First-principles data

Formula	Symmetry	Method	Result	measured
TaS$_2$ (tantalum disulfide)	R$\bar{3}$m, no. 166	r²SCAN+rVV10	shear modulus of elasticity 27.8 GPa; Young's modulus 70.0 GPa; Poisson coefficient 0.26; ρ 6.83 g/cm^3; bulk modulus −V(∂P/∂V) 38.9 GPa; universal anisotropic index 8.3	TaS2 (phase not stated): density = 6.86 g/cm³
CsAt$_2$F	P4/mmm, no. 123	r²SCAN shifted to the HSE06 gap+SOC	index of refraction at 589 nm for light polarized perpendicular to the c-axis 1.84; RI at 589 nm (along c) 3.26	-
Rb2KScBr6	C2/m	r²SCAN+rVV10	nearest-neighbour bond length d(Sc–Br) 2.64 angstrom; nearest-neighbour bond length d(K–Br) 3.14 angstrom; nearest-neighbour bond length d(Rb–Br) 3.44 angstrom	-
Rb$_3$Sr$_2$PaTe$_6$	C2/m, no. 12	r²SCAN+rVV10	theoretical VBM–CBM gap 1.5 eV	-
spinel cobalt ferrite	Fd$\bar{3}$m, no. 227	r²SCAN+U	highest-frequency O NQR line 0.454 MHz	-
Mn$_3$Sn$_5$Br$_{16}$	Cm, no. 8	r²SCAN+U+rVV10	mean atoms-in-molecules (AIM) basin volume for Mn 12.5 Å3; mean atoms-in-molecules (AIM) basin volume for Sn 23.7 Å3; mean atoms-in-molecules (AIM) basin volume for Br 37.9 Å3	-
LaNiCu	Pmma, no. 51	r2SCAN meta-GGA	mean Bader charge on lanthanum atoms 1.42 e; mean Bader charge on nickel atoms -0.79 e; mean Bader charge on copper atoms -0.63 e	-
Cs$_3$TlTe$_2$O$_8$	P$\bar{3}$m1, no. 164	r2SCAN meta-GGA	electron effective mass 0.74 m0	-